NiPtRuTi (Pmmm, #47)
functional: DFT-r2SCAN
n(Pt 5d) per atom summed over filled states: 8.9
centroid of the occupied Pt 5d PDOS (E_F = 0): -4.16 eV

AgBr₆CdK₂ (P2₁/c, #14)
functional: r2SCAN+rVV10
n(Br 4p) per atom summed over filled states: 5.6
occupied Br 4p band center relative to the valence band maximum: -1.65 eV

CdLa₂O₂Se₂ (P4₂/nmc, #137)
functional: DFT-r2SCAN
n(La 5d) per atom summed over filled states: 1.3
occupied La 5d band center relative to the valence band maximum: -2.95 eV
n(La 4f) per atom summed over filled states: 0.2
occupied La 4f band center relative to the valence band maximum: -2.10 eV
n(Cd 4d) per atom summed over filled states: 10
occupied Cd 4d band center relative to the valence band maximum: -7.95 eV

Ag₄Ba₂Ge₃Mg (P4̄m2, #115)
functional: DFT-r2SCAN
n(Ba 5p) per atom summed over filled states: 6.0
centroid of the occupied Ba 5p PDOS (E_F = 0): -13.49 eV
n(Ag 4d) per atom summed over filled states: 9.8
centroid of the occupied Ag 4d PDOS (E_F = 0): -5.06 eV
n(Ge 4s) per atom summed over filled states: 1.7
centroid of the occupied Ge 4s PDOS (E_F = 0): -8.22 eV

Sr3Th3PuN8 (R-3m)
functional: DFT-r2SCAN
n(Pu 5f) per atom summed over filled states: 4.9
occupied Pu 5f band center relative to the valence band maximum: -1.59 eV
n(N 2p) per atom summed over filled states: 4.1
occupied N 2p band center relative to the valence band maximum: -2.18 eV

Rb2GeB4O9 (P21)
functional: DFT-r2SCAN
n(Rb 4p) per atom summed over filled states: 6.0
occupied Rb 4p band center relative to the valence band maximum: -9.03 eV
n(Ge 4s) per atom summed over filled states: 0.6
occupied Ge 4s band center relative to the valence band maximum: -8.23 eV
n(Ge 4p) per atom summed over filled states: 1.0
occupied Ge 4p band center relative to the valence band maximum: -4.93 eV

BrRe₃Se₄ (P2₁/c, #14)
functional: DFT-r2SCAN
n(Re 5d) per atom summed over filled states: 5.6
occupied Re 5d band center relative to the valence band maximum: -2.97 eV
n(Se 4p) per atom summed over filled states: 4.3
occupied Se 4p band center relative to the valence band maximum: -2.84 eV
n(Br 4p) per atom summed over filled states: 5.3
occupied Br 4p band center relative to the valence band maximum: -2.94 eV

AgBa₂In₃Pt₄ (P4̄m2, #115)
functional: DFT-r2SCAN
n(In 5s) per atom summed over filled states: 1.4
centroid of the occupied In 5s PDOS (E_F = 0): -5.77 eV
n(In 5p) per atom summed over filled states: 2.2
centroid of the occupied In 5p PDOS (E_F = 0): -3.03 eV